Calculations on tetragonal BaSrTi<sub>2</sub>O<sub>6</sub>(100) [perovskite (110)] on top of cubic Si(100), fit 4 with r²SCAN+rVV10 yield a work of separation of 1.97 J/m², a shortest distance across of 1.67 Å and an interface dipole of -1.20 eV. With r²SCAN+rVV10, we obtain for hexagonal Hf(0001) on top of cubic YPt<sub>2</sub>(111) a work of separation of 4.88 J/m², a shortest distance across of 2.73 Å and a contact potential of -0.234 eV.